Computed values

PET-OMat-S+D3(BJ) (machine-learned potential) predicts that cubic dicesium cerium hexachloride in Fm-3m has a lowest zone-centre optic mode frequency (negative when imaginary) of 29.61 cm^-1.

HISS gives monoclinic C4H9NO4Se in Pc (under 2 GPa pressure) a calculated VBM–CBM gap of 5.69 eV.

AM05 predicts that tetragonal HfCo4Ge3 in I4/mmm has a cell volume per atom of 12.4 Å^3/atom.

MACE-MPA-0 (machine-learned potential) gives tetragonal SnGe4Se3Te2 in I4mm (-2% isotropic strain within the (110) plane) a total energy per atom referenced to zero strain of 7.574 meV/atom and an average in-plane normal stress (+ tensile, − compressive) of -2.463 GPa.

PBEsol+SOC gives ZnPo in P63mc an E − E_ZB of 12.60 meV/atom.

PBEsol gives Ti6Fe5Al in Immm a cell volume per atom of 12.9 Å^3/atom.

PBEsol+U predicts that vanadium(IV) oxide(R) (under +4.5% shear between [001] and [100]) (remark: doubtful: the cells may be in different spin or electronic states, so their differences needn't come from the stated change) has a calculated VBM–CBM gap of 0.44 eV. In the lab, unstrained VO2 (phase not stated) shows a band gap of 0.67 eV (semiconducting state, below transition).

r2SCAN predicts that tetragonal RhNiCu3Al5 in P4mm (+2% (100) biaxial strain, out-of-plane dimension fixed) has a calculated VBM–CBM gap of 0.00 eV.